Calculated properties

Within r²SCAN, phosphorus in an interstitial position in TiSi2 in Cmcm (alternative low-energy site, P replacing and ejecting Si, coordinated by 3 Si and 4 Ti, displaced Si host atoms, 0.35 Å from closest ideal Si position) is found to have a P LVM energy (lowest of 3 modes, fixed host) of 29 meV, a P LVM energy (middle of 3 modes, fixed host) of 34 meV and an energy of the highest of the three local vibrational modes of P in a frozen host lattice of 49 meV.